Calculated properties

| compound | space group | case | functional | remark | substitution energy E_sub [eV] |
|---|---|---|---|---|---|
| HfTa₂WSi₂ | #42 | Al(Si), 1-in-12 replacement | r2SCAN | - | 1.04 |
| InGa7P5As3 | Pm | N substituting for P (site 1 of 5), 1 in 10 | PET-MAD-S 1.6 (machine-learned potential) | - | 1.55 |
| La₂AgSi₃ | #69 | Ba(La) (next to 4 Ag and 8 Si), 1-in-8 replacement | PET-OMat-S (machine-learned potential) | - | 1.06 |
| LaBiTe | #129 | I(Te), 1-in-8 replacement | PBEsol | doubtful | -0.58 |
| Ca₃LaPd₄ | #123 | Ba(La), 1-in-4 replacement | HSE06 | - | 0.92 |
| MgB₇ | #74 | Ge(B) (site 5 of 5), 1-in-56 replacement | BEEF-vdW | doubtful: it includes the strain energy of another functional's geometry | 4.01 |
| CrB-type MnB | - | Be(Mn), 1-in-12 replacement | r2SCAN | - | 1.49 |
| In₆AlP₅Sb₂ | #1 | Ge(Sb) (site 1 of 2), 1-in-4 replacement | r2SCAN | doubtful | 0.65 |
| Ti₃CoZn₂ | #123 | Ni(Co), 1-in-4 replacement | r2SCAN | doubtful: the cells may be in different spin or electronic states, so their differences needn't come from the stated change | -1.40 |
| MoIr₂ | #62 | Pt(Ir) (site 2 of 2), 1-in-16 replacement | PBEsol | - | 0.14 |
| L12 VIr₃ | - | W(V), 1-in-8 replacement | LDA | doubtful: it includes the strain energy of another functional's geometry | 0.66 |
| La4SbSe3 | Pmmm | Cl substituting for Se (site 2 of 2), 1 in 12 | PBEsol | - | 0.70 |